Calculated properties

We ran vdW-DF-cx on HfAg intermetallic [Pmma] and found that its electronic density of states near the Fermi level (within about 0.2 eV) is 0.965 states/eV per atom and its Fermi velocity averaged over the Fermi surface is 3.481 10⁵ m/s. We ran TPSS on V2MoAu [P4/mmm] and found that its electronic density of states near the Fermi level (within about 0.2 eV) is 1.135 states/eV per atom and its Fermi velocity averaged over the Fermi surface is 2.619 10⁵ m/s. We ran HSE06 on Mg2PdIn intermetallic [P4/mmm] and found that its electronic density of states near the Fermi level (within about 0.2 eV) is 0.267 states/eV per atom and its Fermi velocity averaged over the Fermi surface is 12.34 10⁵ m/s. When Cs2NaCdF6 (cesium sodium cadmium fluoride) [Fm-3m] is calculated with MS1, the electronic density of states near the Fermi level (within about 0.2 eV) is 0.874 states/eV per atom. We ran PBEsol on CdScS2 [R-3m] and found that its electronic density of states near the Fermi level (within about 0.2 eV) is 0.649 states/eV per atom, its Fermi velocity averaged over the Fermi surface is 3.181 10⁵ m/s, its G_Hill is 31.27 GPa, its Young's modulus E in the Hill approximation is 79.83 GPa, its elastic constant C11 is 119.2 GPa and its elastic constant C12 is 38.06 GPa. We ran r2SCAN+rVV10 on Co2LaSiGe [I4mm] and found that its electronic density of states near the Fermi level (within about 0.2 eV) is 0.623 states/eV per atom. We ran r2SCAN+rVV10 on HfNiGa intermetallic [I4mm] and found that its electronic density of states near the Fermi level (within about 0.2 eV) is 0.726 states/eV per atom, its Fermi velocity averaged over the Fermi surface is 3.871 10⁵ m/s, its direction-averaged ωp is 4.817 eV, its bare in-plane plasma frequency ωp,ab is 4.905 eV, its bare c-axis plasma frequency ωp,c is 4.637 eV and its orientation-averaged ρλ product is 9.443 10⁻¹⁶ Ω m². When ZrAgZn2 intermetallic [Fm-3m] is calculated with r²SCAN, the electronic density of states near the Fermi level (within about 0.2 eV) is 0.425 states/eV per atom, the Fermi velocity averaged over the Fermi surface is 5.438 10⁵ m/s, the direction-averaged ωp is 4.828 eV and the orientation-averaged ρλ product is 12.79 10⁻¹⁶ Ω m². We ran r²SCAN on Cd3SnSSe3 [R3m] (1.5 GPa) and found that its electronic density of states near the Fermi level (within about 0.2 eV) is 0.103 states/eV per atom. When LuPt2Si2 [I4/mmm] is calculated with BLYP, the electronic density of states near the Fermi level (within about 0.2 eV) is 0.566 states/eV per atom. When YScCu2Ga2 intermetallic [P-3m1] is calculated with r²SCAN, the electronic density of states near the Fermi level (within about 0.2 eV) is 0.382 states/eV per atom, the direction-averaged ωp is 4.038 eV, the bare in-plane plasma frequency ωp,ab is 4.145 eV, the bare c-axis plasma frequency ωp,c is 3.813 eV, the orientation-averaged ρλ product is 18.07 10⁻¹⁶ Ω m² and the ρ0λ within the basal plane is 17.99 10⁻¹⁶ Ω m². We ran PBEsol on CrB-type calcium monosilicide [Cmcm] (-3% uniaxial strain parallel to [100]) and found that its electronic density of states near the Fermi level (within about 0.2 eV) is 0.483 states/eV per atom, its Fermi velocity averaged over the Fermi surface is 3.975 10⁵ m/s, its direction-averaged ωp is 3.216 eV, its orientation-averaged ρλ product is 22.91 10⁻¹⁶ Ω m², its strain energy Es is 5.291 meV atom⁻¹ and its stress along the uniaxial loading direction (positive for tension) is -2.498 GPa. We ran r²SCAN on CaMn2As2 [P21/m] and found that its electronic density of states near the Fermi level (within about 0.2 eV) is 0.359 states/eV per atom, its DOS spin polarization near EF is 53.04 % and its maximum spin magnetic moment on a single atom is 4.194 μ_B. When Mn5Fe [P-62m] is calculated with r²SCAN, the electronic density of states near the Fermi level (within about 0.2 eV) is 1.193 states/eV per atom. When CaLuGaSi (calcium lutetium gallium silicide) [Amm2] is calculated with SCAN, the electronic density of states near the Fermi level (within about 0.2 eV) is 0.630 states/eV per atom. When VPd2Au intermetallic [P4/mmm] (+1.5% uniaxial strain parallel to [100]) is calculated with rev-vdW-DF2, the electronic density of states near the Fermi level (within about 0.2 eV) is 0.887 states/eV per atom, the Fermi velocity averaged over the Fermi surface is 4.068 10⁵ m/s, the strain energy Es is 2.474 meV atom⁻¹ and the stress along the uniaxial loading direction (positive for tension) is 3.133 GPa. We ran HSE06 on β-cobalt monoaluminide (+2% (111) biaxial strain) and found that its electronic density of states near the Fermi level (within about 0.2 eV) is 0.208 states/eV per atom, its Fermi velocity averaged over the Fermi surface is 3.473 10⁵ m/s, its strain energy Es is 12.81 meV atom⁻¹ and its average of the two in-plane principal stresses (tension taken as positive) is 8.913 GPa. When La4SnGe3 (lanthanum tin germanide) [Cm] (-3% (010) biaxial strain) is calculated with SCAN, the electronic density of states near the Fermi level (within about 0.2 eV) is 0.886 states/eV per atom. When Cu3SbS4 [P-43m] is calculated with r²SCAN, the electronic density of states near the Fermi level (within about 0.2 eV) is 0.229 states/eV per atom. When YFe2GeSi [I4mm] (+0.75% biaxial strain in the (001) plane) is calculated with HSE06 (remark: doubtful: the run may have ended in a false, metastable or unconverged electronic or spin state), the electronic density of states near the Fermi level (within about 0.2 eV) is 0.285 states/eV per atom, the DOS spin polarization near EF is 36.28 % and the maximum spin magnetic moment on a single atom is 1.639 μ_B. When RuRhGa2 intermetallic [Fm-3m] is calculated with HISS, the electronic density of states near the Fermi level (within about 0.2 eV) is 0.180 states/eV per atom. We ran r²SCAN on CoNi2Al [R-3m] and found that its electronic density of states near the Fermi level (within about 0.2 eV) is 0.825 states/eV per atom, its Fermi velocity averaged over the Fermi surface is 3.225 10⁵ m/s, its DOS spin polarization near EF is -59.61 % and its maximum spin magnetic moment on a single atom is 2.007 μ_B. When InNi2Sn intermetallic [P4/mmm] is calculated with LDA, the electronic density of states near the Fermi level (within about 0.2 eV) is 0.315 states/eV per atom and the Fermi velocity averaged over the Fermi surface is 7.566 10⁵ m/s. When Zr3Mo intermetallic [Cmmm] (at the lattice parameters of Ta3Mo) is calculated with r2SCAN+D3(BJ)-ATM, the electronic density of states near the Fermi level (within about 0.2 eV) is 0.961 states/eV per atom.